{"compound": "B2PSb", "space_group": "R3m, No. 160", "method": "PET-OMat-S (machine-learned potential)", "volume per atom [Å3/atom]": 15.0}
{"compound": "LiTiPtGa", "space_group": "P4/nmm, No. 129", "method": "PBEsol+DMFT", "largest local d moment surviving at long times in the paramagnet [μB]": 0.102, "largest instantaneous d-shell magnetic moment [μB]": 1.605, "quasiparticle mass enhancement": 1.137}
{"compound": "V2MnBr6", "space_group": "C2/m, No. 12", "system": "neutral Br vacancy (next to 3 V), simulation box of 27 atoms", "method": "HSE06 hybrid DFT", "remark": "not the ground state", "calculated largest energy gap near the Fermi level [eV]": 2.115, "calculated E_gap (HOMO-LUMO) [eV]": 2.115, "total magnetic moment per cell [μB]": 34, "highest spin moment of any atom [μB]": 4.669}
{"compound": "Nb2Co3Ag (010) surface", "space_group": "Ama2, No. 40", "system": "film thickness 4.1 Å", "method": "r2SCAN meta-GGA", "γ_surf [J/m^2]": 1.81}
{"compound": "BaMgCu2Si2", "space_group": "P-3m1", "system": "Zn substituting for Cu, 25% Zn", "method": "optB88-vdW", "electronic density of states near the Fermi level (within about 0.4 eV) [states/eV per atom]": 0.408}
{"compound": "HfMoGe (001) surface", "space_group": "Pnma, No. 62", "system": "film thickness 8.3 Å", "method": "PET-OMat-S (machine-learned potential)", "γ_surf [J/m^2]": 2.08}
{"compound": "Nb3WMo6 (100) surface", "space_group": "P21/m, No. 11", "system": "film thickness 15.0 Å", "method": "DFT (PBEsol)", "electronic density of states near the Fermi level (within about 0.2 eV) [states/eV per atom]": 0.714}
{"compound": "ZrNbCo4", "space_group": "F-43m, No. 216", "system": "W substituting for Zr, 1 out of 4", "method": "PBEsol+DMFT", "largest local d moment surviving at long times in the paramagnet [μB]": 0.392, "largest instantaneous d-shell magnetic moment [μB]": 1.764}
{"compound": "Sb3AsAg4Se8", "space_group": "R-3m, No. 166", "method": "r2SCAN+D3(BJ)", "electronic density of states near the Fermi level (within about 0.4 eV) [states/eV per atom]": 0.144, "energy relative to the composition-weighted average of SbAgSe2 and AsAgSe2 in their R-3m forms [meV/atom]": 8.166}
{"compound": "Sr2BiI", "space_group": "R-3m, No. 166", "method": "DFT (PBEsol)", "formation energy [eV/atom]": -1.33}
{"compound": "LuPtSn", "space_group": "P31m", "method": "SOGGA11", "electronic density of states near the Fermi level (within about 0.4 eV) [states/eV per atom]": 0.353}
{"compound": "HfTa2NbN4", "space_group": "P3m1", "system": "(11-20) surface, 6.0 Å film", "method": "r2SCAN meta-GGA", "γ_surf [J/m^2]": 2.62}
{"compound": "ordered CdSe0.4Te0.6 (100) surface", "space_group": "Imm2, No. 44", "system": "film thickness 9.0 Å", "method": "PET-OMat-S (machine-learned potential)", "γ_surf [J/m^2]": 0.20}
{"compound": "YB6", "space_group": "Pm-3m", "system": "Ga substituting for B, 1 in 24", "method": "OFR2", "electronic density of states near the Fermi level (within about 0.4 eV) [states/eV per atom]": 0.129}
{"compound": "Ba3Fe2InO9", "space_group": "P-3m1, No. 164", "system": "Ga substituting for Fe, 1 out of 4", "method": "r2SCAN meta-GGA", "a-axis lattice constant [angstrom]": 5.679, "unit-cell parameter c [angstrom]": 6.968, "⟨d⟩ from the doped site to its 6 NNs [angstrom]": 2.030, "ΔV_atom/V_atom [%]": 0.638}
{"compound": "ScF3", "space_group": "Pm-3m", "method": "PET-MAD-S 1.6 (machine-learned potential)", "polycrystalline shear modulus in the Voigt-Reuss-Hill approximation [GPa]": 42.16, "Young's modulus (Voigt–Reuss–Hill average) [GPa]": 110.2, "second-order elastic constant C11 [GPa]": 151.3, "second-order elastic constant C12 [GPa]": 51.11, "second-order elastic constant C13 [GPa]": 82.77, "second-order elastic constant C33 [GPa]": 119.8}
{"compound": "ordered CdSe0.5Te0.5", "space_group": "Pmn21, No. 31", "method": "Stillinger-Weber (force field)", "volume per atom [Å3/atom]": 30.7}
{"compound": "Ba3Pd2Cu2 (010) surface", "space_group": "C2/m, No. 12", "system": "film thickness 4.4 Å", "method": "HSE06 hybrid DFT", "remark": "doubtful: it includes the strain energy of another functional's geometry", "γ_surf [J/m^2]": 0.51}
{"compound": "Mg3Nb2O7F", "space_group": "Cm, No. 8", "system": "middle dopant–dopant configuration", "method": "HSE06 hybrid DFT", "remark": "doubtful: it includes the strain energy of another functional's geometry", "E_int of the pair (< 0 for attraction) [eV]": -1.332}
{"compound": "ordered Mg0.125Cd0.5Zn0.375S", "space_group": "Pm, No. 6", "system": "In substituting for Cd (site 3 of 4), 1 out of 8", "method": "r2SCAN+D3(BJ)+SOC", "remark": "doubtful: it includes the strain energy of another functional's geometry", "ΔE_sub [eV]": 1.11}
{"compound": "BaPtAuBi2", "system": "(100) film, about 10 Å thick (on the ordered crystal's own axes)", "method": "HSE12", "calculated bandgap [eV]": 0.00}
{"compound": "Sc6As2P3S", "space_group": "P-1, No. 2", "system": "Ti substituting for Sc (next to 1 As, 3 P and 2 S), 1 out of 18", "method": "HSE06 hybrid DFT", "electronic density of states near the Fermi level (within about 0.4 eV) [states/eV per atom]": 0.193}
{"compound": "Fe3PtNi3", "space_group": "I4mm", "system": "Mn substituting for Ni (next to 8 Fe and 4 Ni), 1 in 15", "method": "GAM", "electronic density of states near the Fermi level (within about 0.4 eV) [states/eV per atom]": 1.014, "spin polarisation of the electronic states near the Fermi level [%]": -65.91, "total magnetic moment per cell [μB]": 56.58, "highest spin moment of any atom [μB]": 3.283}
{"compound": "MgSeO4 (magnesium selenate)", "space_group": "I-4, No. 82", "system": "As substituting for O, 1 out of 16", "method": "DFT-LDA", "total magnetic moment per cell [μB]": 1, "highest spin moment of any atom [μB]": 0.356}